First-principles data

When Na<sub>4</sub>BiIn<sub>3</sub>S<sub>8</sub> in R-3m, #166 is calculated with r2SCAN, the hole mass (in the ab plane) is 0.87 m_e and the hole mass (along c) is 7.1 m_e.